Formula & System & Functional & Remark & Activation barrier from the adsorbed reactant [eV] & Energy of the transition state relative to the gas-phase reactant [eV] \\
\hline
decomposition of surface-bound IrF₆ to surface-bound IrF₅ and F on Ir(211) with 3.7 coadsorbed B atoms per nm² & slab area 1.09 × 10⁻¹⁴ cm² per cell & RPBE//rev-vdW-DF2 & further bonds break past the saddle & 0.04 & -3.05 \\